{"compound": "InSbTe", "space_group": "No. 166", "method": "r2SCAN with spin-orbit coupling", "E_inv (r2SCAN, negative for inverted bands) [eV]": -0.50}
{"compound": "Bi4PoTe4Se", "space_group": "C2/m", "method": "r2SCAN with spin-orbit coupling", "E_inv (r2SCAN, negative for inverted bands) [eV]": -0.62}
{"compound": "hafnium ruthenium boride HfRuB2", "space_group": "No. 62", "method": "r2SCAN with spin-orbit coupling", "E_inv (r2SCAN, negative for inverted bands) [eV]": 0.31}
{"compound": "hexagonal Bi2Ge2Te5", "method": "r2SCAN with spin-orbit coupling", "E_inv (r2SCAN, negative for inverted bands) [eV]": -0.94}